Simulation summary

At the DFT-r2SCAN level, the (010) surface of RaSrNi2Si2 (Pmc21) (no spin) shows a specific surface energy of 0.5 J m⁻².

At the PySCF (B3LYP, small basis) level, SiHF2(NHiPr), 450 °C shows a surface reaction energy on oxide of -0.50 eV, a log10 of the oxide selectivity of 1.90, a common logarithm of the pressure–time product needed to coat the hole, in Pa·s of 5.69 and a log10 of the coated area fraction on the slower surface of -1.43.

According to RPBE, the (10-12) surface of Sm2CuAuPb2 (P3m1) (remark: relaxed again to a volume 9% larger than its try's) has an energy of carbon adsorption with the revised Perdew–Burke–Ernzerhof (RPBE) functional of 2.71 eV.

At the DFT-r2SCAN level, Mg2Pt (Pnma) shows a net magnetic moment μ of 0.0 μB/atom.